Within GGA-PBEsol, the (110) surface of orthorhombic V2AuS4 (Imm2) (6.1 Å thin film) is found to have an E_surf of 1.1 J m⁻².

The (100) surface of tetragonal ScGeTe (P4/nmm) (9.6 Å thin film) was studied in AM05 (remark: doubtful: it includes the strain energy of another functional's geometry), where its E_surf equals 1.1 J m⁻².

The (001) surface of Mo3Pt2N (P4132) (3.4 Å film) was studied in GGA-PBEsol, where its E_surf equals 3.0 J m⁻².

Within SevenNet-0 (machine-learned potential), the (010) surface of Ca6Pd5Ag (Cmmm) (7.4 Å film) is found to have an E_surf of 0.5 J m⁻².

Within PET-OMAD-S (machine-learned potential), the (100) surface of monoclinic Rb2Si2Se5 (C2/c) (7.9 Å thin film) is found to have an E_surf of 0.1 J m⁻².

Within GGA-PBEsol, the (11-20) surface of CsLaTe2 (R-3m) (7.0 Å film) is found to have an E_surf of 0.5 J m⁻².

The (11-20) surface of Nb4AlGeC2 (P-6m2) (4.7 Å film) was studied in HSE (remark: doubtful: it includes the strain energy of another functional's geometry), where its E_surf equals 2.5 J m⁻².

Within PET-OMat-S (machine-learned potential), the (11-20) surface of trigonal Co2N (P-31m) (4.6 Å thin film) is found to have an E_surf of 1.6 J m⁻².

The (110) surface of MoPt3Cu2 (P4/mmm) (11.7 Å film) was studied in GGA-PBEsol, where its E_surf equals 2.5 J m⁻².

The (110) surface of orthorhombic Ge3C2 (Imm2) (11.4 Å thin film) was studied in r²SCAN, where its E_surf equals 1.7 J m⁻².

Within GGA-PBEsol, the (111) surface of Ca2Rh (Fm-3m) (15.7 Å film) is found to have an E_surf of 0.6 J m⁻².

Within HSE, the (010) surface of orthorhombic Hf5Zn (Cmmm) (19.4 Å thin film) (remark: doubtful: it includes the strain energy of another functional's geometry) is found to have an E_surf of 2.1 J m⁻².